Simulation summary

HSE06@PBE run on SnGe2STe2 in Cm finished: calculated lowest direct bandgap = 0.920 eV